Formula; System; Theory; Remark; Result
As-vacancy defect near the interface of pseudomorphically strained In0.5Al0.5As on In0.5Ga0.5As(001); 0.7 Å into the In0.5Ga0.5As from interface 1, at a site bonded to 1 Al + 1 Ga + 2 In; DFT-HSE06; "one site in one model; one charge is only metastable; the defect moves or rebonds away from this site; not converged with the cell's size; this method missed its lab check"; "vertical trap level above EV of In0.5Ga0.5As, charge state -2 → -3 1.34 eV; structural relaxation energy after vertical charging, q = -2 to q = -3 0.27 eV; vertical trap level above EV of In0.5Ga0.5As, charge state -3 → -2 0.83 eV; structural relaxation energy after vertical charging, q = -3 to q = -2 0.25 eV; mass-weighted displacement ΔQ between charge states -2 and -3 5.9 amu^½ Å"
Ga vacancy near the Al2O3/In0.5Ga0.5As(001) (As-terminated) interface; In0.5Ga0.5As side of interface 2, 2.4 Å in, lower (001) face of In0.5Ga0.5As with As termination against Al2O3, 4 As first neighbours; DFT-HSE06; "one site in one model; a metastable level; the defect moves or rebonds away from this site; not converged with the cell's size; this method missed its lab check; includes rebonding"; "vertical trap level above EV of In0.5Ga0.5As, charge state 0 → -1 1.28 eV; structural relaxation energy after vertical charging, q = 0 to q = -1 0.76 eV; mass-weighted displacement ΔQ between charge states 0 and -1 33.6 amu^½ Å"
an As vacancy near the interface of pseudomorphic In0.5Ga0.5As on InP(001); 9.6 Å into the In0.5Ga0.5As from interface 2, at a site bonded to 2 Ga + 2 In; DFT-HSE06; "one site in one model; a metastable level; this method missed its lab check"; "vertical trap level above EV of In0.5Ga0.5As, charge state +3 → +2 0.53 eV; structural relaxation energy after vertical charging, q = +3 to q = +2 0.50 eV; mass-weighted displacement ΔQ between charge states +3 and +2 10.0 amu^½ Å"